Simulation summary

In-Ga-O in the amorphous phase (In:Ga at. ratio 1:1), O atom (bonded to 3 In and 1 Ga; 3.13 Å from the defect) at interstitial H (charge -1; as H on metal; nearest metals In at 1.8 Å, Ga at 2.1 Å, In at 2.3 Å, Ga at 3.3 Å and In at 3.4 Å) / DFT (r2SCAN) (remark: such values missed their lab check; a learned potential made the glass; usually not the lowest form at this charge) / ¹⁷O quadrupole coupling constant (C_Q): -2.70 MHz / quadrupolar asymmetry parameter η$_{Q}$: 0.43
Si (silicon), substitutional Zn atom neighboring a substitutional C atom (ZnSi–CSi), charge 0, C3v symmetry, local vibrational mode: the highest of 2, 2-fold degenerate / HSE06 at r2SCAN's lattice (remark: another spin is lower in r2SCAN) / harmonic wavenumber for a supercell of 64 lattice sites with single-k-point sampling: 665 1/cm
dissociation of SiIN(C(CH$_{3}$)(NCH$_{3}$))(CH$_{3}$)* into Me-amd* and SiI* on Ni/Si-terminated NiSi(111), Me-amd: N,N'-dimethylacetamidinate / harmonic transition-state theory on rev-vdW-DF2 (remark: this method missed its lab check on barriers; the surface itself rearranges; a lower path, on which other bonds change too, may exist) / log10 k$_{fwd}$ (s⁻¹) at 200 °C: 7.0 / log10 k$_{fwd}$ (s⁻¹) at 300 °C: 7.9 / log10 k$_{fwd}$ (s⁻¹) at 400 °C: 8.5 / common logarithm of the rate constant of the back reaction in s⁻¹ per site, at 300 °C and unit coverages: 0.9
α-alumina, Mn-on-Al substitution (MnAl) / DFT (r2SCAN) / Bader charge on Mn for defect charge state q = +1: 2.01 e / Bader charge on Mn for defect charge state q = 0: 1.82 e / Bader charge on Mn for defect charge state q = -1: 1.48 e
AuAl (P2$_{1}$/m), (100) top surface, current in that plane and perpendicular to [010], single crystal with fully diffuse surfaces / r2SCAN + a Boltzmann size-effect model (remark: not checked against measurements; its bulk resistivity comes from a calculation that missed its lab check) / thin-film resistivity at 295 K and 5 nm thickness: 12.4 μΩ-cm / thin-film resistivity at 295 K and 10 nm thickness: 10.2 μΩ-cm / thin-film resistivity at 295 K and 20 nm thickness: 9.12 μΩ-cm
a-InGaZnO (In:Ga:Zn = 1:1:2), Zn atom (bonded to 4 O; 2.54 Å from the defect) at interstitial H (charge +1; as a hydroxyl; nearest metals Ga at 2.3 Å, Zn at 2.4 Å, Zn at 2.5 Å, Zn at 2.6 Å and In at 3.1 Å) / DFT (r2SCAN) (remark: such values missed their lab check; a learned potential made the glass; the sign means little, as η is near 1) / ⁶⁷Zn quadrupolar coupling constant C_Q: -26.3 MHz / quadrupolar asymmetry parameter η$_{Q}$: 0.91
wurtzite Al$_{0.75}$Sc$_{0.25}$N doped with 2.08% In on the cation sites, stress-free, one quasi-random Al35Sc12InN48 cell, single domain / hybrid DFT (HSE06) (remark: not checked against measurements) / piezoelectric stress constant e33: 2.18 C/m2 / piezoelectric stress constant e31: -0.70 C/m2 / piezoelectric stress constant e15: -0.28 C/m2 / thin-film piezoelectric stress constant e31,f (clamped): -1.81 C/m2
gas-phase dissociation CMe4 → CH2tBu + H, parent molecule: neopentane / B2GP-PLYP-D3(BJ)//ωB97X-D3(BJ) (remark: not checked against measurements) / bond strength (BDE, 0 K): 4.26 eV
clean AlN(10-10), band of the bend of NH bonded to three Al (2 modes per cell) at the reacting site after the step N2H4(g) → N2H3* + H* (at two bonded surface atoms (bare Al and bare N)), 1.2 nm² cell / r2SCAN+rVV10 (remark: the product may have lower forms) / harmonic vibrational frequency of the band's lowest mode: 876 1/cm / highest harmonic frequency in the band: 901 1/cm / harmonic wavenumber for polarization perpendicular to the surface: 899 1/cm / harmonic vibrational frequency (E ∥ surface): 887 1/cm
low-density amorphous InGaZnO$_{4}$ (5.24 g/cm³), Zn atom (bonded to 4 O at 1.95 to 2.10 Å), defect-free, quenched sample 5 / DFT (r2SCAN) (remark: such values missed their lab check; a learned potential made the glass) / ⁶⁷Zn quadrupolar coupling constant C_Q: 17.0 MHz / quadrupolar asymmetry parameter η$_{Q}$: 0.40
MeCp adsorbed on Ir(211) / optB88-vdW//rev-vdW-DF2 (remark: the same calculation in rev-vdW-DF2 missed its lab check) / ΔE$_{form}$ (ref. CH$_{4}$(g) and H$_{2}$(g)): 3.64 eV
bare (0001) β-Si$_{3}$N$_{4}$, Cl atom (bonded to Al) of intact adsorbed AlCl3, coverage 0.67 per nm² / r2SCAN+rVV10 (remark: the surface is metastable, as it has a lower form; at best metastable, as a reacted form is lower) / r(Cl-Al): 2.07 Å / Δz above the uppermost heavy atom of the adsorbate-free surface: 2.8 Å
Lu3Pt4 (R-3), r2SCAN structure / HSE06 + Boltzmann transport with a constant mean free path (remark: the same calculation in r2SCAN missed its lab check; the mean Hall coefficient's sign depends on the scattering that is assumed) / ordinary R$_{H}$ (B ∥ a, B → 0, 295 K): 3.66 ×10⁻¹⁰ m³/C / ordinary Hall coefficient R$_{0}$ in the low-field limit (T = 295 K, H ∥ c, negative for electrons): 0.906 ×10⁻¹⁰ m³/C / ordinary Hall effect (OHE) coefficient averaged over orientations at 295 K (weak field, negative for electrons): 2.74 ×10⁻¹⁰ m³/C
monoclinic hafnium oxide (P2$_{1}$/c), La-on-Hf substitution (LaHf), net spin 1 μB at charge 0 and 0 μB at charge -1 / DFT (r2SCAN) (remark: such energies were too low in their lab check) / E$_{em}$^vert (e⁻ capture, initial q = 0): 3.23 eV
SiO2 on the polar faces of 4H-SiC (model 2), C atom (bonded to 4 Si at 1.88 to 1.98 Å; 2.0 Å from the defect's centre; 1.3 Å into the 4H-SiC from the interface at the Si face (0001) of 4H-SiC) at a Si dangling bond (backed by three C) (charge -1; 0.5 Å into the 4H-SiC from the interface at the Si face (0001) of 4H-SiC) in a stack / HSE06 ΔSCF (remark: atoms' shifts narrowly missed their lab check; one small model of the interface) / ΔE$_{B}$(C 1s) relative to the mean E$_{B}$ inside the 4H-SiC without the defect: -0.66 eV
SiHF$_{2}$* → SiHF* + F* on W(110) / rev-vdW-DF2 (remark: this method missed its lab check) / activation barrier relative to the adsorbed reactant: 0.29 eV